Gd$_{6}$IrO$_{12}$ (space group R-3, No. 148) (temperature: 300 K) was studied in r²SCAN, where its lattice thermal conductivity equals 4.7 W/(m K), its isotopically pure lattice thermal conductivity equals 4.7 W/(m K), its lattice thermal conductivity in 100 nm grains equals 3.0 W/(m K), its lattice thermal diffusivity equals 2.0 mm²/s, its isochoric heat capacity equals 2.39 MJ/(m³ K) and its heat capacity weighted anharmonic linewidth percent of frequency equals 2.1.